{"formula": "Ti₂Ba₃O₇", "sg": "Fmm2", "xc": "r²SCAN", "cell volume per atom [A^3/atom]": 14.4}
{"formula": "BiInS2", "sg": "C2/c", "xc": "r²SCAN+rVV10", "cell volume per atom [A^3/atom]": 25.0}